{"formula": "Heusler MnNi2Sn", "sg": "Fm-3m", "experimental value": "saturation moment per atom 1.02 μB", "xc": "PBE", "magnetic moment [μ_B/atom]": 1.0}